Calculated properties

Q: What does r²SCAN give for Sc3UN4 (space group #139)?
A: The magnetic moment per atom is 0.00 μB/atom.